DFT results

When KNa2SbO4 (I-42m) (on the lattice of RbNa2SbO4) is calculated with PBEsol, the static dielectric constant is 9.